{"formula": "Ca2RhAl3", "sg": "R-3m", "xc": "r²SCAN", "field gradient Vzz (Ca) [×10²¹ V/m²]": 0.52, "field gradient's asymmetry (Ca)": 0.00, "quadrupole coupling size (Ca) [MHz]": 0.514, "highest NQR line (Ca) [MHz]": 0.110, "field gradient Vzz (Rh) [×10²¹ V/m²]": -0.40, "field gradient's asymmetry (Rh)": 0.00}
{"formula": "Y4Ni2Zn3", "sg": "P2/m", "xc": "r²SCAN", "field gradient Vzz (Ni) [×10²¹ V/m²]": 5.62, "field gradient's asymmetry (Ni)": 0.54, "quadrupole coupling size (Ni) [MHz]": 22.0, "highest NQR line (Ni) [MHz]": 11.5}
{"formula": "cubic CoSe2", "sg": "Pa-3, cubic", "xc": "r²SCAN", "field gradient Vzz (Co) [×10²¹ V/m²]": -2.24, "field gradient's asymmetry (Co)": 0.00, "quadrupole coupling size (Co) [MHz]": 22.7, "highest NQR line (Co) [MHz]": 4.87, "field gradient Vzz (Se) [×10²¹ V/m²]": 33.3, "field gradient's asymmetry (Se)": 0.00}
{"formula": "CuMnNiSe4", "sg": "Imma, orthorhombic", "xc": "r²SCAN", "field gradient Vzz (Cu) [×10²¹ V/m²]": -0.48, "field gradient's asymmetry (Cu)": 0.77, "quadrupole coupling size (Cu) [MHz]": 2.54, "highest NQR line (Cu) [MHz]": 1.39, "field gradient Vzz (Ni) [×10²¹ V/m²]": -0.72, "field gradient's asymmetry (Ni)": 0.73}
{"formula": "Hf2NiSb", "sg": "P21/m", "xc": "r²SCAN", "field gradient Vzz (Ni) [×10²¹ V/m²]": -4.43, "field gradient's asymmetry (Ni)": 0.09, "quadrupole coupling size (Ni) [MHz]": 17.4, "highest NQR line (Ni) [MHz]": 8.70, "field gradient Vzz (Sb) [×10²¹ V/m²]": -1.27, "field gradient's asymmetry (Sb)": 0.11}
{"formula": "CsGaPbTe3", "sg": "Cmcm, orthorhombic", "xc": "r2SCAN+rVV10", "field gradient Vzz (Cs) [×10²¹ V/m²]": 2.88, "field gradient's asymmetry (Cs)": 0.29, "quadrupole coupling size (Cs) [MHz]": 0.239, "highest NQR line (Cs) [MHz]": 0.051, "field gradient Vzz (Pb) [×10²¹ V/m²]": 6.23, "field gradient's asymmetry (Pb)": 0.13}
{"formula": "C24H20Cd2Cl2N12O2", "sg": "P-1, triclinic", "xc": "r2SCAN+rVV10", "field gradient Vzz (Cd) [×10²¹ V/m²]": 5.34, "field gradient's asymmetry (Cd)": 0.52, "field gradient Vzz (O) [×10²¹ V/m²]": -15.1, "field gradient's asymmetry (O)": 0.82, "quadrupole coupling size (O) [MHz]": 9.35, "highest NQR line (O) [MHz]": 2.55}
{"formula": "C11H7NO6", "sg": "P-1, triclinic", "xc": "r2SCAN+rVV10", "field gradient Vzz (N) [×10²¹ V/m²]": -2.16, "field gradient's asymmetry (N)": 0.27, "quadrupole coupling size (N) [MHz]": 1.07, "highest NQR line (N) [MHz]": 0.873}
{"formula": "In6LaSn", "sg": "Cmmm, orthorhombic", "xc": "r²SCAN", "field gradient Vzz (La) [×10²¹ V/m²]": 5.94, "field gradient's asymmetry (La)": 0.01, "quadrupole coupling size (La) [MHz]": 29.6, "highest NQR line (La) [MHz]": 6.34, "field gradient Vzz (Sn) [×10²¹ V/m²]": -14.7, "field gradient's asymmetry (Sn)": 0.06}
{"formula": "Ca2LaO6Sb", "sg": "Pc, monoclinic", "xc": "r²SCAN", "field gradient Vzz (La) [×10²¹ V/m²]": -14.0, "field gradient's asymmetry (La)": 0.31, "quadrupole coupling size (La) [MHz]": 69.9, "highest NQR line (La) [MHz]": 14.8, "field gradient Vzz (Sb) [×10²¹ V/m²]": -2.43, "field gradient's asymmetry (Sb)": 0.63}
{"formula": "Ge4LaY2", "sg": "Immm, orthorhombic", "xc": "r²SCAN", "field gradient Vzz (La) [×10²¹ V/m²]": 5.42, "field gradient's asymmetry (La)": 0.76, "quadrupole coupling size (La) [MHz]": 27.0, "highest NQR line (La) [MHz]": 5.43, "field gradient Vzz (Y) [×10²¹ V/m²]": 0.59, "field gradient's asymmetry (Y)": 0.16}
{"formula": "Cu2H3K", "sg": "Cmcm, orthorhombic", "xc": "r²SCAN", "field gradient Vzz (K) [×10²¹ V/m²]": 0.99, "field gradient's asymmetry (K)": 0.88, "quadrupole coupling size (K) [MHz]": 1.44, "highest NQR line (K) [MHz]": 0.810, "field gradient Vzz (Cu) [×10²¹ V/m²]": 7.41, "field gradient's asymmetry (Cu)": 1}
{"formula": "WPd2Cu", "sg": "R3m", "xc": "r²SCAN", "field gradient Vzz (W) [×10²¹ V/m²]": 7.58, "field gradient's asymmetry (W)": 0.00, "field gradient Vzz (Cu) [×10²¹ V/m²]": -0.09, "field gradient's asymmetry (Cu)": 0.00, "quadrupole coupling size (Cu) [MHz]": 0.488, "highest NQR line (Cu) [MHz]": 0.244}
{"formula": "Sr2AgRhO5", "sg": "Cmcm", "xc": "r²SCAN", "field gradient Vzz (Ag) [×10²¹ V/m²]": -1.98, "field gradient's asymmetry (Ag)": 0.44, "field gradient Vzz (Sr) [×10²¹ V/m²]": -8.02, "field gradient's asymmetry (Sr)": 0.29, "quadrupole coupling size (Sr) [MHz]": 59.2, "highest NQR line (Sr) [MHz]": 9.79}
{"formula": "AgZrF5", "sg": "Immm", "xc": "r²SCAN", "field gradient Vzz (Ag) [×10²¹ V/m²]": 7.63, "field gradient's asymmetry (Ag)": 0.64, "field gradient Vzz (Zr) [×10²¹ V/m²]": 14.0, "field gradient's asymmetry (Zr)": 0.10, "quadrupole coupling size (Zr) [MHz]": 59.4, "highest NQR line (Zr) [MHz]": 17.8}
{"formula": "BaCuIn2", "sg": "Cmcm, orthorhombic", "xc": "r²SCAN", "field gradient Vzz (Ba) [×10²¹ V/m²]": 9.49, "field gradient's asymmetry (Ba)": 0.62, "quadrupole coupling size (Ba) [MHz]": 54.2, "highest NQR line (Ba) [MHz]": 28.8, "field gradient Vzz (Cu) [×10²¹ V/m²]": 1.80, "field gradient's asymmetry (Cu)": 0.59}